DFT results

Q: What does DFT-LDA give for SnCdSeTe (P6_3mc) (lattice parameters set to SnZnSeTe values) (remark: doubtful: the gap is so narrow that the bands may be crossed or inverted)?
A: The computed bandgap energy is 0.03 eV.

Task: estimate the LAK result for Ga2CrTeO8 (Cmmm) (-2.4% isotropic strain within the (001) plane).
Answer: computed bandgap energy 0.50 eV

Q: What does r2SCANh give for In2Al4As3Bi3 (P3m1) (lattice parameters set to In2Al4As3Sb3 values) (remark: doubtful: the k-mesh, or the interpolation on it, may be too coarse)?
A: The computed bandgap energy is 0.26 eV.

Q: What does HSE give for Ti5Ir4Al (P4/mmm)?
A: The computed bandgap energy is 0.00 eV.

Task: estimate the r²SCAN result for Pt3Fe2Ni2 (Imm2) (pressure: 15 GPa).
Answer: computed bandgap energy 0.00 eV

Q: What does HSE06@PBE give for anosovite-type Ta3N5 (-1.5% strain applied along the [100] axis)?
A: The computed bandgap energy is 2.54 eV.

Task: estimate the GGA-PBEsol result for Ni3Pd (Imm2).
Answer: computed bandgap energy 0.00 eV

Q: What does DFT-LDA give for In5Ga3Te4Se4 (P3m1) (-0.5% isotropic strain within the (0001) plane) (remark: doubtful: the gap is so narrow that the bands may be crossed or inverted)?
A: The computed bandgap energy is 0.11 eV.

Q: What does GGA-PBEsol give for Sr4Ag3Sn (Pmm2) (+3% isotropic strain within the (001) plane)?
A: The computed bandgap energy is 0.00 eV.

Q: What does B1WC give for C8H7ClO2Ru (P-1) (+3% (001) biaxial strain, out-of-plane dimension fixed)?
A: The computed bandgap energy is 3.97 eV.

Task: estimate the r²SCAN result for ScAl2CNO (R-3m).
Answer: computed bandgap energy 0.43 eV

Q: What does HSE03 give for TiNbW2Al12 (Pmmm) (+1% strain applied along the [100] axis)?
A: The computed bandgap energy is 0.00 eV.

Task: estimate the GW (G0W0@r2SCAN) result for Si3Ge5 (R3m) (-1.5% isotropic strain within the (0001) plane).
Answer: computed bandgap energy 0.78 eV

Task: estimate the PBE0@PBE result for YTaO4 (P-4m2) (on the lattice of BiTaO4).
Answer: computed bandgap energy 5.13 eV
In experiments on YTaO4 (phase not stated), the optical gap is 5.1 eV (undoped, absorption and luminescence spectra).

Task: estimate the HSE06+D3(BJ) result for HfSnPtTe6 (P3m1).
Answer: computed bandgap energy 0.00 eV

Q: What does HSE give for Sr4Ga6O12S (I-43m) (+2.25% (001) biaxial strain, out-of-plane dimension fixed)?
A: The computed bandgap energy is 3.52 eV.